We ran DFT (r2SCAN) on a neutral P vacancy (VP) in calcium palladium phosphide CaPd₂P₂ (space group I4/mmm) (25-site supercell) and found that its average nearest-neighbor outward relaxation at the defect site is 0.124 Å and its largest atomic shift in the host crystal is 0.170 Å.
When a neutral N vacancy (VN) (site 1 of 3) in ordered Zr₀.₂₅Ti₁.₇₅N (space group Amm2) (24-site supercell) is calculated with DFT (PBE), the average nearest-neighbor outward relaxation at the defect site is 0.031 Å and the largest atomic shift in the host crystal is 0.054 Å.
When a neutral Ca vacancy (VCa) in calcium gallium sulfide CaGa₂S₄ (space group Cccm) (28-site supercell) is calculated with DFT (PBEsol), the average nearest-neighbor outward relaxation at the defect site is 0.058 Å and the largest atomic shift in the host crystal is 0.092 Å.
When a neutral Nb vacancy (VNb) in niobium phosphide NbP (space group I4₁md) (36-site supercell) is calculated with DFT (PBE), the average nearest-neighbor outward relaxation at the defect site is -0.023 Å and the largest atomic shift in the host crystal is 0.063 Å.
When a neutral O vacancy (VO) (site 5 of 6) in zinc indium gallium oxide Zn₃InGaO₆ (space group R3m) (33-site supercell) is calculated with DFT (PBEsol), the average nearest-neighbor outward relaxation at the defect site is -0.113 Å and the largest atomic shift in the host crystal is 0.277 Å.
When a neutral Nb vacancy in FeNbO4 (space group Cmmm) (36-atom cell) is calculated with DFT (PBE), the average nearest-neighbor outward relaxation at the defect site is 0.206 Å and the largest atomic shift in the host crystal is 0.316 Å.
When a neutral Se vacancy (VSe) (site 1 of 3) in titanium tin selenide TiSn₂Se₆ (space group P3̄m1) (36-site supercell) is calculated with PBE+D3(BJ) (remark: doubtful: the cells may differ in a second way, such as a distortion that only some of them made, so their differences needn't come from the stated change), the average nearest-neighbor outward relaxation at the defect site is 0.006 Å and the largest atomic shift in the host crystal is 0.639 Å.
When a neutral Al antisite on the Cl site in AlCl₃ (space group R3̄c, #167) (32-atom supercell) is calculated with DFT (PBE), the average nearest-neighbor outward relaxation at the defect site is 0.031 Å and the largest atomic shift in the host crystal is 0.449 Å.